Calculations on Mo$_{3}$Rh$_{2}$Cu$_{3}$ (R32) with MACE-MPA-0 (machine-learned potential) (remark: without LO-TO splitting) yield a highest zone-center phonon frequency of 282 cm⁻¹.
Calculations on LiSr$_{2}$AgP$_{2}$ (Amm2) with DFT-HSE06 (remark: doubtful: it includes the strain energy of another functional's geometry) yield an energy relative to the P-6m2 order of -1.655 meV/atom.